DFT results

Compound; Symmetry; System; Method; Result
trigonal NiAuSn2; P-3m1; (10-10) facet; RPBE; adsorption energy of CH3 calculated with the RPBE functional 0.82 eV
tetragonal LaNi2SbP; P4/nmm; -; RPBE; "adsorption energy of CH3 calculated with the RPBE functional 0.70 eV; relative adsorption energy E_ad(C) − E_ad(CH3) at the RPBE level 2.07 eV"